amorphous form of InGaZnO4, Ga atom (bonded to 5 O; 3.02 Å from the defect) at an O vacancy holding two H (charge +2; as one H on metal and a hydroxyl; the missing O was bonded to 2 Ga and 1 Zn; nearest metals Ga at 1.8 Å, Ga at 1.9 Å, Zn at 2.5 Å, Zn at 3.9 Å and Ga at 3.9 Å) by r2SCAN meta-GGA (remark: not checked against measurements; a learned potential made the glass; without the cell's charged background, about 0.2 eV higher per unit of positive charge; with the core hole its sign may differ) → initial-state Ga 1s core-level binding energy shift relative to the Ga average in the defect-free film 0.27 eV, initial-state ΔBE(Ga 1s) vs. the same atom without the defect -0.21 eV
amorphous form of Ga2O3, Ga atom (bonded to 5 O; 2.96 Å from the defect) at interstitial H (charge -1; as H on metal; nearest metals Ga at 1.6 Å, Ga at 2.4 Å, Ga at 2.6 Å, Ga at 2.9 Å and Ga at 2.9 Å) by r2SCAN meta-GGA (remark: not checked against measurements; a learned potential made the glass; the structure isn't a minimum in HSE06; usually not the lowest form at this charge; without the cell's charged background, about 0.2 eV higher per unit of positive charge; with the core hole its sign may differ) → initial-state Ga 1s core-level binding energy shift relative to the Ga average in the defect-free film -0.16 eV, initial-state ΔBE(Ga 1s) vs. the same atom without the defect -0.06 eV